Calculated properties

PET-OMAD-S (machine-learned potential) predicts that RhZrLiGe (F4̄3m) has a K0 of 140 GPa. DFT-r2SCAN gives Sn₃Pd (Pmmn) (biaxial ε∥ = +1%, (001) plane) a maximum distance from Pd to its first-shell neighbors of 2.807 Å and a strain component in the direction normal to (001) of -1.158 %.